crystal  case  functional  remark  average tail tilt angle from the surface normal [degrees]
clean alpha-Al2O3 (1-102)  ordered monolayer of C6H6O (R-OH → RO* + H*, R = phenyl, H* on a surface anion), surface density 2.74 molecules per nm², 2 in each cell  rev-vdW-DF2  this kind of calculation missed its lab check; such tilts were far too large  64
bare rutile SnO2(110)  ordered monolayer of the amine C12H27N (R-NH2 → RNH2*, R = dodecyl), 4.66 molecules per nm², 2 per cell  rev-vdW-DF2  this kind of calculation missed its lab check; sensitive to the slab's thickness; such tilts were far too large; not every molecule is bonded to the surface  37.5